DFT results

[harmonic transition-state theory on RPBE//rev-vdW-DF2] dissociation of adsorbed TiCl4 into adsorbed TiCl3 and Cl on the Si/Ti-terminated Ti5Si3(0001) surface (remark: the program warned about an electronic state; it probably has a faster way to split): log10 of the forward rate constant in s⁻¹ (200 °C) = 11.3, log10 of the forward rate constant in s⁻¹ (300 °C) = 11.6, log10 of the forward rate constant in s⁻¹ (400 °C) = 11.7, log10 of the backward rate constant in s⁻¹ (300 °C, per site at unit coverages) = -5.6, log10 of the reaction probability per collision from the gas (300 °C) = 0.0
[harmonic transition-state theory on r2SCAN+rVV10//rev-vdW-DF2] decomposition of surface-bound POF3 to surface-bound PF2O and fluorine adatom on Rh(100) (remark: the same calculation in rev-vdW-DF2 missed its lab check on barriers): log10 of the forward rate constant in s⁻¹ (200 °C) = 11.1, log10 of the forward rate constant in s⁻¹ (300 °C) = 11.5, log10 of the forward rate constant in s⁻¹ (400 °C) = 11.7, log10 of the backward rate constant in s⁻¹ (300 °C, per site at unit coverages) = 3.2, log10 of the reaction probability per collision from the gas (300 °C) = 0.0
[harmonic transition-state theory on rev-vdW-DF2] reaction Al(N(CH3)2)3* → Al(N(CH3)2)2* + N(CH3)2* on Al/Ni-terminated NiAl(110) precovered with 12.2 Al per nm², 1.64 nm² surface supercell (remark: this method missed its lab check on clean surfaces' barriers; may be too fast, as any rise to the separated fragments isn't counted): log10 of the forward rate constant in s⁻¹ (200 °C) = 5.8, log10 of the forward rate constant in s⁻¹ (300 °C) = 6.9, log10 of the forward rate constant in s⁻¹ (400 °C) = 7.7, log10 of the reaction probability per collision from the gas (300 °C) = 0.0
[harmonic transition-state theory on r2SCAN+rVV10//rev-vdW-DF2] the reaction Al(CH3)ClI* → Al(CH3)Cl* + I* on Al-terminated D023-ZrAl3(110) (remark: the same calculation in rev-vdW-DF2 missed its lab check on barriers; no saddle, as the path falls straight to the products): log10 of the forward rate constant in s⁻¹ (200 °C) = 13.0, log10 of the forward rate constant in s⁻¹ (300 °C) = 13.0, log10 of the forward rate constant in s⁻¹ (400 °C) = 12.9, log10 of the backward rate constant in s⁻¹ (300 °C, per site at unit coverages) = 11.0, log10 of the reaction probability per collision from the gas (300 °C) = 0.0
[harmonic transition-state theory on optB88-vdW//rev-vdW-DF2] reaction Ru(dmpd)2* + O* → Ru(dmpd)* + CH3C(CH2)CHC(CH3)CH2O* on Ru(0001) precovered with 5.0 O per nm², 1.59 nm² cell, dmpd: 2,4-dimethylpentadienyl (remark: the same calculation in rev-vdW-DF2 missed its lab check on clean surfaces' barriers; the barrier may be far too high, as the path may not begin at the reactant's lowest pose; the path may rise further; only an estimate, as no saddle converged; may be too fast, as any rise to the separated fragments isn't counted): log10 of the forward rate constant in s⁻¹ (200 °C, per site at unit coverages) = 3.7, log10 of the forward rate constant in s⁻¹ (300 °C, per site at unit coverages) = 5.7, log10 of the forward rate constant in s⁻¹ (400 °C, per site at unit coverages) = 7.0
[harmonic transition-state theory on r2SCAN+rVV10//rev-vdW-DF2] reaction Si2Cl6* → 2 SiCl3* on Co/Si-terminated CoSi(100) precovered with 13.7 Si per nm², 1.17 nm² surface supercell (remark: the same calculation in rev-vdW-DF2 missed its lab check on clean surfaces' barriers; the barrier may be too low, as DFT didn't follow the whole path; DFT didn't follow the whole path; the slab's lower magnetic state isn't used; may be too fast, as any rise to the separated fragments isn't counted): log10 of the forward rate constant in s⁻¹ (200 °C) = 4.0, log10 of the forward rate constant in s⁻¹ (300 °C) = 5.5, log10 of the forward rate constant in s⁻¹ (400 °C) = 6.6, log10 of the reaction probability per collision from the gas (300 °C) = -6.5
[harmonic transition-state theory on RPBE//rev-vdW-DF2] dissociation of adsorbed SiH4 into adsorbed SiH3 and H on the I-covered, Si-terminated TaSi2(10-12) surface (6.5 I nm⁻²), 1.53 nm² surface supercell (remark: the surface itself rearranges; an adsorbed state may be short-lived; the barrier may be far too high, as the path may not begin at the reactant's lowest pose; the layer rearranges into a higher form than its reference, and a lower one may exist; the search may have missed a lower arrangement of the layer; getting through the layer probably has a higher barrier): log10 of the forward rate constant in s⁻¹ (200 °C) = -8.1, log10 of the forward rate constant in s⁻¹ (300 °C) = -5.0, log10 of the forward rate constant in s⁻¹ (400 °C) = -2.7
[harmonic transition-state theory on RPBE//rev-vdW-DF2] the reaction H2* → 2 H* on Mo(110) precovered with 6.2 I per nm², 1.12 nm² cell (remark: the reactant is unbound in this method, so this means little): log10 of the forward rate constant in s⁻¹ (200 °C) = 12.8, log10 of the forward rate constant in s⁻¹ (300 °C) = 12.9, log10 of the forward rate constant in s⁻¹ (400 °C) = 12.9
[harmonic transition-state theory on rev-vdW-DF2] HBr* → Br* + H* on Si-terminated tetragonal WSi2(112) with 6.4 Br/nm² precoverage, 1.24 nm² surface supercell (remark: this method missed its lab check on clean surfaces' barriers; the surface itself rearranges; the layer has a lower arrangement that the search missed): log10 of the forward rate constant in s⁻¹ (200 °C) = 8.1, log10 of the forward rate constant in s⁻¹ (300 °C) = 8.8, log10 of the forward rate constant in s⁻¹ (400 °C) = 9.3
[harmonic transition-state theory on r2SCAN+rVV10//rev-vdW-DF2] dissociation of adsorbed AlHF2 into adsorbed AlF2 and H on the Al/Ru-terminated RuAl(110) surface (remark: the same calculation in rev-vdW-DF2 missed its lab check on barriers; the slab's lower magnetic state isn't used): log10 of the forward rate constant in s⁻¹ (200 °C) = 11.6, log10 of the forward rate constant in s⁻¹ (300 °C) = 11.9, log10 of the forward rate constant in s⁻¹ (400 °C) = 12.2, log10 of the reaction probability per collision from the gas (300 °C) = 0.0
[harmonic transition-state theory on r2SCAN+rVV10//rev-vdW-DF2] the reaction HfCl* → Hf* + Cl* on Hf/N-terminated HfN(100) (remark: the same calculation in rev-vdW-DF2 missed its lab check on barriers): log10 of the forward rate constant in s⁻¹ (200 °C) = 4.0, log10 of the forward rate constant in s⁻¹ (300 °C) = 5.5, log10 of the forward rate constant in s⁻¹ (400 °C) = 6.6, log10 of the backward rate constant in s⁻¹ (300 °C, per site at unit coverages) = 9.8
[harmonic transition-state theory on rev-vdW-DF2] reaction Al(N(CH3)2)3* → Al(N(CH3)2)2* + N(CH3)2* on Al-terminated θ-CuAl2(001) precovered with 3.8 N(CH3)2 per nm², 1.83 nm² surface supercell (remark: this method missed its lab check on clean surfaces' barriers; the surface itself rearranges; the layer rearranges into a higher form than its reference, and a lower one may exist; may be too fast, as any rise to the separated fragments isn't counted): log10 of the forward rate constant in s⁻¹ (200 °C) = 3.9, log10 of the forward rate constant in s⁻¹ (300 °C) = 5.4, log10 of the forward rate constant in s⁻¹ (400 °C) = 6.5, log10 of the reaction probability per collision from the gas (300 °C, if the layer doesn't block it) = -8.9
[harmonic transition-state theory on r2SCAN+rVV10//rev-vdW-DF2] surface reaction SiHCl3* → SiHCl2* + Cl* on NiSi (111), Ni/Si-terminated, carrying 1.9 Cp per nm² beforehand, 1.54 nm² surface supercell (remark: the same calculation in rev-vdW-DF2 missed its lab check on clean surfaces' barriers; the surface itself rearranges; the layer rearranges into a higher form than its reference, and a lower one may exist; a lower path, on which other bonds change too, may exist; the saddle is mainly another motion than the bond's breaking): log10 of the forward rate constant in s⁻¹ (200 °C) = 1.5, log10 of the forward rate constant in s⁻¹ (300 °C) = 3.3, log10 of the forward rate constant in s⁻¹ (400 °C) = 4.6, log10 of the backward rate constant in s⁻¹ (300 °C, per site at unit coverages) = -12.2, log10 of the reaction probability per collision from the gas (300 °C, if the layer doesn't block it) = -8.6
[harmonic transition-state theory on RPBE//rev-vdW-DF2] TiF4* + SiH3* → TiF3* + SiH3F* on the Si/Ti-terminated C54-TiSi2(131) surface, Miller indices referred to axes a < b < c: log10 of the forward rate constant in s⁻¹ (200 °C, per site at unit coverages) = 0.6, log10 of the forward rate constant in s⁻¹ (300 °C, per site at unit coverages) = 2.8, log10 of the forward rate constant in s⁻¹ (400 °C, per site at unit coverages) = 4.4, log10 of the backward rate constant in s⁻¹ (300 °C, per site at unit coverages) = 4.4
[harmonic transition-state theory on r2SCAN+rVV10//rev-vdW-DF2] reaction Hf(N(CH3)2)3(Cp)* → Hf(cyclo[CCHCHCHCH])(N(CH3)2)3* + H* on Si-terminated HfSi(210) (axes b < c < a) (remark: the same calculation in rev-vdW-DF2 missed its lab check on barriers): log10 of the forward rate constant in s⁻¹ (200 °C) = 6.1, log10 of the forward rate constant in s⁻¹ (300 °C) = 7.3, log10 of the forward rate constant in s⁻¹ (400 °C) = 8.1, log10 of the reaction probability per collision from the gas (300 °C) = 0.0
[harmonic transition-state theory on optB88-vdW//rev-vdW-DF2] reaction Mo(CO)2* → Mo(CO)* + CO* on Mo/Si-terminated tetragonal MoSi2(110) (remark: the same calculation in rev-vdW-DF2 missed its lab check on barriers): log10 of the forward rate constant in s⁻¹ (200 °C) = 6.3, log10 of the forward rate constant in s⁻¹ (300 °C) = 7.5, log10 of the forward rate constant in s⁻¹ (400 °C) = 8.3, log10 of the backward rate constant in s⁻¹ (300 °C, per site at unit coverages) = 10.3
[harmonic transition-state theory on rev-vdW-DF2] the reaction Al(CH3CH(CH2)CH3)3* → Al(CH3CH(CH2)CH3)2* + CH3CH(CH2)CH3* on Al/Sc-terminated Al3Sc(111) precovered with 6.9 Br per nm², 2.03 nm² cell (remark: this method missed its lab check on clean surfaces' barriers; may be too fast, as any rise to the separated fragments isn't counted): log10 of the forward rate constant in s⁻¹ (200 °C) = -0.4, log10 of the forward rate constant in s⁻¹ (300 °C) = 1.7, log10 of the forward rate constant in s⁻¹ (400 °C) = 3.1, log10 of the reaction probability per collision from the gas (300 °C, if the layer doesn't block it) = -10.2
[harmonic transition-state theory on r2SCAN+rVV10//rev-vdW-DF2] the reaction CH3NH* → CH3N* + H* on Al-terminated Ni2Al3(10-11) (remark: the same calculation in rev-vdW-DF2 missed its lab check on barriers): log10 of the forward rate constant in s⁻¹ (200 °C) = -1.3, log10 of the forward rate constant in s⁻¹ (300 °C) = 1.3, log10 of the forward rate constant in s⁻¹ (400 °C) = 3.2, log10 of the backward rate constant in s⁻¹ (300 °C, per site at unit coverages) = -0.6
[harmonic transition-state theory on RPBE//rev-vdW-DF2] reaction Pt(Cp)* + O* → Pt(cyclo[CCHCHCHCH])* + OH* on Pt(111): log10 of the forward rate constant in s⁻¹ (200 °C, per site at unit coverages) = -4.9, log10 of the forward rate constant in s⁻¹ (300 °C, per site at unit coverages) = -2.0, log10 of the forward rate constant in s⁻¹ (400 °C, per site at unit coverages) = 0.0
[harmonic transition-state theory on r2SCAN+rVV10//rev-vdW-DF2] dissociation of adsorbed C2H2 to adsorbed CHC and H on Sc/Si-terminated ScSi(010) (unit cell with c < a < b) (remark: the same calculation in rev-vdW-DF2 missed its lab check on barriers): log10 of the forward rate constant in s⁻¹ (200 °C) = 4.9, log10 of the forward rate constant in s⁻¹ (300 °C) = 6.5, log10 of the forward rate constant in s⁻¹ (400 °C) = 7.6, log10 of the backward rate constant in s⁻¹ (300 °C, per site at unit coverages) = 5.7, log10 of the reaction probability per collision from the gas (300 °C) = 0.0
[harmonic transition-state theory on rev-vdW-DF2] reaction Si2Cl6* → 2 SiCl3* on Ni-terminated δ-Ni2Si(100) (axes b < a < c) precovered with 1.9 PF3 per nm², 1.05 nm² surface supercell (remark: this method missed its lab check on clean surfaces' barriers; close to its periodic image, so may depend on the cell's size; only an estimate, as no saddle converged): log10 of the forward rate constant in s⁻¹ (200 °C) = 6.7, log10 of the forward rate constant in s⁻¹ (300 °C) = 7.7, log10 of the forward rate constant in s⁻¹ (400 °C) = 8.4, log10 of the backward rate constant in s⁻¹ (300 °C, per site at unit coverages) = -11.2
[harmonic transition-state theory on RPBE//rev-vdW-DF2] CH3N(CH)NH2(a) → CH3NCH(a) + NH2(a) on the tungsten (110) surface: log10 of the forward rate constant in s⁻¹ (200 °C) = 10.9, log10 of the forward rate constant in s⁻¹ (300 °C) = 11.4, log10 of the forward rate constant in s⁻¹ (400 °C) = 11.7, log10 of the backward rate constant in s⁻¹ (300 °C, per site at unit coverages) = -11.1
[harmonic transition-state theory on rev-vdW-DF2] the reaction Al(CH3)3* → Al(CH3)2* + CH3* on Al/Rh-terminated RhAl(110) precovered with 3.0 CH2CHCH2 per nm², 1.01 nm² cell (remark: this method missed its lab check on clean surfaces' barriers; the barrier may be too high, as the path starts above the reactants' lowest state; the saddle has no imaginary mode on a rigid slab; the layer rearranges into a higher form than its reference, and a lower one may exist): log10 of the forward rate constant in s⁻¹ (200 °C) = 4.6, log10 of the forward rate constant in s⁻¹ (300 °C) = 6.2, log10 of the forward rate constant in s⁻¹ (400 °C) = 7.2, log10 of the backward rate constant in s⁻¹ (300 °C, per site at unit coverages) = 0.4, log10 of the reaction probability per collision from the gas (300 °C, if the layer doesn't block it) = -3.7
[harmonic transition-state theory on rev-vdW-DF2] the reaction SiH3Cl* → SiH2Cl* + H* on Si-terminated CoSi2(111) precovered with 5.4 Co per nm², 1.12 nm² cell (remark: this method missed its lab check on clean surfaces' barriers; an adsorbed state may be short-lived; it may split as it lands; DFT didn't follow the whole path): log10 of the forward rate constant in s⁻¹ (200 °C) = 12.8, log10 of the forward rate constant in s⁻¹ (300 °C) = 12.8, log10 of the forward rate constant in s⁻¹ (400 °C) = 12.8